compound, symmetry, case, theory, remark, result
monoclinic hafnia, "P21/c, No. 14", "lutetium–titanium complex (Lu_Hf–Ti_Hf), minimum-energy configuration at every charge state", DD-r2SCAN, not checked against measurements, Ω_rel at q = 0 0.0 Å3
quartz (silica), "P3221, No. 154", "tin–hydrogen complex (Sn_Si–H_i), minimum-energy configuration at every charge state", HSE06, not checked against measurements, Ω_rel at q = 0 33.2 Å3
4H-silicon carbide, -, "aluminum–silicon complex (Al_Si–Si_C), minimum-energy configuration at every charge state", HSE06, the pair may not be bound; not checked against measurements, "ΔV_rel (q = -1, EF = EV) 18.6 Å3; trace of the relaxation volume tensor for q = -1, EF at the CBM 18.2 Å3; sensitivity of the defect formation energy to biaxial tensile strain in the (001) plane, charge state -1, electron chemical potential at the VBM -484 meV/%; slope of defect formation energy vs. tensile strain, uniaxial stress along [100], charge -1, Fermi level at the valence band edge -192 meV/%"
β-gallium(III) oxide, -, "iron–magnesium complex (Fe_Ga–Mg_Ga), minimum-energy configuration at every charge state", HSE06, not checked against measurements, "ΔV_rel (q = -1, EF = EV) 5.0 Å3; trace of the relaxation volume tensor for q = -1, EF at the CBM -2.4 Å3"
α-Al2O3, R-3c, "Ga on Al's site next to a vacancy of O, in its lowest form at each charge", DD-r2SCAN, not checked against measurements, "Ω_rel at q = 0 1.1 Å3; biaxial strain coefficient of the formation energy, (001) plane, tensile strain positive, charge state q = 0 -21 meV/%; dE_f/dε for uniaxial stress ∥ [100] (ε > 0 in tension, q = 0, min. over orientations) -53 meV/%; maximum ∂E_form/∂ε over orientations, uniaxial tension along [100] with lateral relaxation, charge state 0 32 meV/%"
rutile germania, "P42/mnm, No. 136", "gallium–vacancy complex (Ga_Ge–Vac_O), minimum-energy configuration at every charge state", DD-r2SCAN, not checked against measurements, "ΔV_rel (q = +1, EF = EV) 3.7 Å3; trace of the relaxation volume tensor for q = +1, EF at the CBM 12.1 Å3; sensitivity of the defect formation energy to biaxial tensile strain in the (001) plane, charge state +1, electron chemical potential at the VBM -58 meV/%; slope of defect formation energy vs. tensile strain, uniaxial stress along [100], charge +1, Fermi level at the valence band edge -15 meV/%"
sphalerite (zinc sulphide), -, "lead substitutional on zinc, minimum-energy configuration at every charge state", HSE06, not checked against measurements, "Ω_rel at q = 0 24.1 Å3; biaxial strain coefficient of the formation energy, (001) plane, tensile strain positive, charge state q = 0 -93 meV/%; formation energy change per unit tensile strain under [110] uniaxial stress, defect charge 0 -47 meV/%"
face-centered cubic cobalt, -, cadmium substitutional, RPBE, this method missed its lab check, "relaxation volume 8.9 Å3; dE_f/dε for biaxial strain in the (111) plane, tension positive -154 meV/%; formation energy change per unit tensile strain under [100] uniaxial stress -28 meV/%"
ordered Hf0.5Zr0.5O2, "Pc, No. 7", "carbon–carbon complex (C_O–C_O), ordered alloy, ground-state structure in each charge state", HSE06, not checked against measurements, "ΔV_rel (q = -2, EF = EV) 6.8 Å3; trace of the relaxation volume tensor for q = -2, EF at the CBM 3.3 Å3; sensitivity of the defect formation energy to biaxial tensile strain in the (001) plane, charge state -2, electron chemical potential at the VBM -18 meV/%; slope of defect formation energy vs. tensile strain, uniaxial stress along [100], charge -2, Fermi level at the valence band edge -42 meV/%"
zircon (ZrSiO4), -, "aluminum–vacancy complex (Al_Si–Vac_O), minimum-energy configuration at every charge state", DD-r2SCAN, not checked against measurements, "ΔV_rel (q = +1, EF = EV) 3.3 Å3; trace of the relaxation volume tensor for q = +1, EF at the CBM 7.6 Å3; sensitivity of the defect formation energy to biaxial tensile strain in the (001) plane, charge state +1, electron chemical potential at the VBM -51 meV/%; rate of change of the formation energy with uniaxial-stress tensile strain along [100], q = +1, Fermi energy at the valence band edge, lowest value over orientations -97 meV/%; maximum strain derivative of the defect formation energy over orientations, uniaxial tension along [100], charge state +1, Fermi level at the VBM 49 meV/%"
GaN (gallium nitride), -, "calcium–fluorine complex (Ca_Ga–F_N), minimum-energy configuration at every charge state", r2SCAN, not checked against measurements, "ΔV_rel (q = -1, EF = EV) 14.1 Å3; trace of the relaxation volume tensor for q = -1, EF at the CBM 8.4 Å3; sensitivity of the defect formation energy to biaxial tensile strain in the (001) plane, charge state -1, electron chemical potential at the VBM -154 meV/%; rate of change of the formation energy with uniaxial-stress tensile strain along [100], q = -1, Fermi energy at the valence band edge, lowest value over orientations -87 meV/%; maximum strain derivative of the defect formation energy over orientations, uniaxial tension along [100], charge state -1, Fermi level at the VBM -17 meV/%"
A-type lanthana, -, "fluorine–strontium complex (F_O–Sr_La), minimum-energy configuration at every charge state", HSE06, not checked against measurements, "Ω_rel at q = 0 3.8 Å3; biaxial strain coefficient of the formation energy, (001) plane, tensile strain positive, charge state q = 0 -70 meV/%; dE_f/dε for uniaxial stress ∥ [100] (ε > 0 in tension, q = 0, min. over orientations) -21 meV/%; maximum ∂E_form/∂ε over orientations, uniaxial tension along [100] with lateral relaxation, charge state 0 -7 meV/%"